Simulation summary

gas-phase dissociative electron attachment e⁻ + IrCp(NCMe) → IrCp⁻ + MeCN, NCMe: acetonitrile / r2SCAN-D4//ωB97X-D3(BJ) (remark: not checked against measurements) / thermochemical threshold energy at 0 K 1.99 eV
gas-phase reaction Nb(iPr)Cl<sub>4</sub> + e⁻ → NbCl<sub>4</sub>⁺ + iPr• + 2 e⁻ / PBE0-D3(BJ)//ωB97X-D3(BJ) (remark: not checked against measurements) / thermochemical threshold energy at 0 K 9.13 eV
gas-phase electron-impact dissociative ionization of BF<sub>3</sub>(THF) to BF<sub>2</sub>(THF)⁺ + F, with 2 electrons outgoing, thf: tetrahydrofuran / CCSD(T)//ωB97X-D3(BJ) (remark: not checked against measurements) / thermochemical threshold energy at 0 K 12.04 eV
gas-phase dissociative electron attachment e⁻ + AsH(NEt2)2 → As(NEt2)2⁻ + H / PBE0-D3(BJ)//ωB97X-D3(BJ) (remark: not checked against measurements) / thermochemical threshold energy at 0 K 1.93 eV